Calculated properties

1. Bi2TiO5 (space group Cmc21): HSEsol calculated smallest direct gap 3.87 eV, theoretical density 7.50 g/cm^3, E_hull (compound itself excluded from the hull) 20 meV atom⁻¹
2. chalcopyrite silver thioaluminate(102) surface: r2SCAN+rVV10 surface energy σ 0.8 J m-2
3. orthorhombic lithium gallium diselenide: r2SCAN's bands fitted to HSE06's (with spin-orbit coupling) electronic band gap used (HSE06 hybrid functional, spin-orbit effects included) 3.15 eV
4. Nb3Se5Br7 (space group P2_1/m, #11): r2SCAN+rVV10 shear modulus 12 GPa, Young modulus 31 GPa
5. Sc4GaS3 (space group I4/mmm, #139): r²SCAN electrical resistivity due to phonon scattering at 300 K in the direction of highest conductivity, calculated with r²SCAN 23.12 micro-ohm cm, ratio of the largest to the smallest principal resistivity calculated with r2SCAN 1.03, r2SCAN electron-phonon resistivity at 77 K in the Ziman approximation 2.33 micro-ohm cm, temperature coefficient of resistivity (TCR) due to electron-phonon scattering at 300 K, calculated with r2SCAN 0.391 % per K, r2SCAN Drude scattering time τ at 300 K 18.1 fs, unscreened plasma frequency ω_p from the r²SCAN functional 3.39 eV
6. Mn3Al2B2(131) surface (space group Cmmm, #65): r²SCAN surface energy σ 1.9 J m-2
7. SiTe2 (space group Ibam): r2SCAN+rVV10 formation enthalpy -0.1 eV atom⁻¹
8. CsCuZrSe3 (space group Cmcm), (010) surface: r²SCAN valence band maximum below the vacuum level 1.6 eV
9. Sb2Si2Te5 (space group P-3m1, #164): r2SCAN+D4 total magnetic moment per atom 0.0 μ_B/atom
10. Mg2SiO4 (space group Fd-3m): HSE06 lattice thermal conductivity κ_a at 300 K (Boltzmann transport, HSE06 hybrid functional) 30.25 W/mK, HSE06 phonon thermal conductivity in the b direction at 300 K from Boltzmann transport theory 30.25 W/mK, lattice thermal conductivity along the c axis at 300 K (BTE, HSE06) 30.25 W/mK, mean free path above which phonons carry half of the heat at 300 K (Boltzmann transport, HSE06) 56.4 nm, mean phonon thermal conductivity κ_ph at 300 K for isotopically pure material (Boltzmann transport, HSE06) 31.30 W/mK, proportion of heat-carrying phonon scattering due to 4-phonon interactions at 300 K (Peierls-Boltzmann equation, HSE06 hybrid functional) 3.6 %; vs measured: Mg2SiO4 (forsterite, Pnma): thermal conductivity = 5.12 W/(m K), thermal conductivity = 5.13 W/(m K) (295 K)
11. SrSbO2Cl (space group Cmcm): rev-vdW-DF2 total magnetic moment per atom 0.0 μ_B/atom
12. Sc11Ni4Al9 (space group Cmmm, #65): r²SCAN volume per atom 18 A^3/atom
13. Hf2PbC (hafnium lead carbide) (space group P6_3/mmc, #194): r²SCAN electrical resistivity due to phonon scattering at 300 K in the direction of highest conductivity, calculated with r²SCAN 12.36 micro-ohm cm
14. AlAs (aluminium arsenide): at 0 K, r2SCAN+rVV10 maximum clamped Pockels coefficient r^S 1.08 pm/V, largest product of refractive index cubed and clamped Pockels coefficient 25.3 pm/V, n³r^S/ε in the optimum orientation (ε ∥ applied field) 2.49 pm/V
15. Li2HfO3 (lithium metahafnate) (space group Cmmm, #65): r²SCAN shear modulus 48 GPa, Young modulus 128 GPa
16. ordered GaSb0.75P0.25 (space group I-42m, #121): G0W0 with spin-orbit coupling calculated band gap E_g 1.0 eV